Calculated properties

magnesium cyanamide in No. 166, under an applied pressure of 8 GPa; r2SCAN meta-GGA; hole effective mass m$_{h}$* harmonically averaged over directions: 1.095 mₑ
PdGaSn in No. 216; DFT-LDA (remark: without LO-TO splitting); top zone-centre optical mode: 170 cm-1
ordered Mg$_{0.4}$Zn$_{0.6}$S in No. 160; r2SCAN+rVV10; calculated smallest valence-to-conduction band gap at the same k-point: 2.894 eV
ordered AgCd$_{0.5}$Zn$_{1.5}$GaS$_{4}$ in No. 1; DFT (PBEsol); formation energy from the elements: -0.7 eV atom⁻¹
famatinite-type Cu$_{3}$AsSe$_{4}$, shear strain of +1.5% between the [110] and [001] directions; DFT (PBEsol); average DOS within approximately ±0.2 eV of the Fermi level: 0.335 states/eV per atom; strain energy E$_{s}$: 0.502 meV/atom; shear stress: 0.500 GPa
dititanium nitride in No. 164; PET-OMat-S (machine-learned potential) (remark: doubtful: the cell is unstable against strain in DFT); elastic stiffness constant C$_{44}$: 33.38 GPa; Poisson's ratio (Voigt–Reuss–Hill average): 0.332; speed of sound (longitudinal, polycrystalline): 7.079 km s⁻¹; transverse elastic wave velocity in the polycrystal: 3.547 km s⁻¹; Debye temperature from elastic constants: 510.4 K
SnGe$_{4}$C in No. 119, under an applied pressure of 2 GPa; r2SCAN+rVV10; calculated VBM–CBM gap: 0.0 eV
YGa$_{4}$BN$_{6}$ in No. 156; DFT-LDA (remark: doubtful: it includes the strain energy of another functional's geometry); formation energy from the elements: -0.8 eV atom⁻¹